amorphous TiO$_2$ surface bearing 4.1 OH groups per nm², reaction C4H12NOSi* + H* → C4H13NOSi at a full inhibitor layer of bis(dimethylamino)dimethylsilane (bound by SiMe2(NMe2)2 + H* → SiC4H12N* + C2H7N; 2.0 per nm²), lateral cell area: 1.46 nm²; transition-state theory on optB88-vdW//r²SCAN+rVV10 (remark: r2SCAN+rVV10 missed its lab check on layers' densities and losses; a higher saddle may lie on the way; one patch of a glass that a learned potential made); Arrhenius activation energy of the forward reaction (250 °C): 0.77 eV; log10 of the rate constant of the forward reaction in s⁻¹ (250 °C): 4.5; log10 of the reverse rate constant in s⁻¹ (250 °C): 5.8
Si(100)-(2×1) surface with one NH$_2$ and one H per dimer and all NH$_2$ groups aligned on one side of the row, reaction C4H9S* → C4H8 + SH* at a full inhibitor layer of butanethiol (bound by BuSH + NH2* → C4H9S* + NH3; 3.4 per nm²), lateral cell area: 1.18 nm²; transition-state theory on optB88-vdW//r²SCAN+rVV10 (remark: r2SCAN+rVV10 missed its lab check on layers' densities and losses); Arrhenius activation energy of the forward reaction (250 °C): 2.23 eV; log10 of the rate constant of the forward reaction in s⁻¹ (250 °C): -6.7; log10 of the reverse rate constant in s⁻¹ (250 °C): -3.7; Arrhenius activation energy of desorption of the gaseous product (250 °C): 0.52 eV; log10 of the rate constant of desorption of the gaseous product in s⁻¹ (250 °C): 10.5
bare (110) face of tungsten, reaction C3H7Si* → C3H7* + Si* at a full inhibitor layer of trichloro(propyl)silane (bound by Si(nPr)Cl3 → SiC3H7* + 3 Cl*; 1.3 per nm²), lateral cell area: 1.48 nm²; transition-state theory on optB88-vdW//r²SCAN+rVV10 (remark: r2SCAN+rVV10 missed its lab check on layers' densities and losses); Arrhenius activation energy of the forward reaction (250 °C): 1.49 eV; log10 of the rate constant of the forward reaction in s⁻¹ (250 °C): -1.0; log10 of the forward rate per site in s⁻¹, ignoring the reverse reaction (250 °C): -1.0
amorphous Al$_2$O$_3$ surface bearing 7.2 OH groups per nm², reaction C8H17S* + H* → OctSH at a full inhibitor layer of 1-octanethiol (bound by OctSH + OH* → C8H17S* + H2O; 4.5 per nm²), lateral cell area: 1.11 nm²; transition-state theory on rev-vdW-DF2//r²SCAN+rVV10 (remark: r2SCAN+rVV10 missed its lab check on layers' densities and losses; one patch of a glass that a learned potential made; the saddle may be that of another motion; the slab has a lower form); Arrhenius activation energy of the forward reaction (250 °C): 1.15 eV; log10 of the rate constant of the forward reaction in s⁻¹ (250 °C): 2.6; log10 of the reverse rate constant in s⁻¹ (250 °C): 8.5
amorphous SiO$_2$ surface bearing 4.1 OH groups per nm², reaction C6H4N3* + H* → benzotriazole at a full inhibitor layer of benzotriazole (bound by benzotriazole + OH* → C6H4N3* + H2O; 2.1 per nm²), lateral cell area: 1.45 nm²; transition-state theory on ωB97M-V//r²SCAN+rVV10 (remark: r2SCAN+rVV10 missed its lab check on layers' densities and losses; one patch of a glass that a learned potential made; the saddle covers only part of the step; the slab has a lower form); Arrhenius activation energy of the forward reaction (250 °C): 1.75 eV; log10 of the rate constant of the forward reaction in s⁻¹ (250 °C): -4.0; log10 of the reverse rate constant in s⁻¹ (250 °C): 11.1
non-crystalline Si$_3$N$_4$ with 4.3 surface NH$_2$ and 4.3 surface NH per square nanometer, reaction C5H7O2* + H* → Hacac at a full inhibitor layer of acetylacetone (enol) (bound by Hacac + NH2* → C5H7O2* + NH3; 3.4 per nm²), lateral cell area: 1.16 nm²; transition-state theory on r²SCAN+rVV10 (remark: this method missed its lab check on layers' densities and losses; a higher saddle may lie on the way; from a constrained structure, not a true saddle; its edge-sharing tetrahedra may be unusually reactive; one patch of a glass that a learned potential made; the slab has a lower form; with estimated vibrations); Arrhenius activation energy of the forward reaction (250 °C): 4.27 eV; log10 of the prefactor of the forward reaction in s⁻¹ (250 °C): 13.5; log10 of the rate constant of the forward reaction in s⁻¹ (250 °C): -27.7
wurtzite-structure (B4) CoO(0001) with 5.7 bridging OH per nm², standing in for the native oxide of cobalt, reaction C5H7O2* + H* → Hacac at a full inhibitor layer of acetylacetone (enol) (bound by Hacac + OH* → C5H7O2* + H2O; 2.8 per nm²), lateral cell area: 1.40 nm²; transition-state theory on rev-vdW-DF2//r²SCAN+rVV10 (remark: r2SCAN+rVV10 missed its lab check on layers' densities and losses; this method nearly closes the oxide's gap); Arrhenius activation energy of the forward reaction (250 °C): 1.36 eV; log10 of the rate constant of the forward reaction in s⁻¹ (250 °C): -0.3; log10 of the reverse rate constant in s⁻¹ (250 °C): 8.7; Arrhenius activation energy of desorption of the gaseous product (250 °C): 0.85 eV; log10 of the rate constant of desorption of the gaseous product in s⁻¹ (250 °C): 10.1
bare Pt(111), reaction C2H5O* → C2H4O + H* at a full inhibitor layer of ethanol (bound by EtOH → C2H5O* + ½ H2; 4.2 per nm²), 1.67 nm² cell; transition-state theory on r²SCAN+rVV10 (remark: this method missed its lab check on layers' densities and losses; other bonds change too); Arrhenius activation energy of the forward reaction (250 °C): 0.83 eV; log10 of the prefactor of the forward reaction in s⁻¹ (250 °C): 13.5; log10 of the rate constant of the forward reaction in s⁻¹ (250 °C): 5.6; log10 of the reverse rate constant in s⁻¹ (250 °C): 10.7; Arrhenius activation energy of desorption of the gaseous product (250 °C): 0.64 eV; log10 of the prefactor of desorption of the gaseous product in s⁻¹ (250 °C): 16.3